First-principles data

Crystal	Symmetry	Method	Mismatch between the filled Ni d states and copper's [eV]
Ni3As5Te	Pmn21	r2SCAN	0.27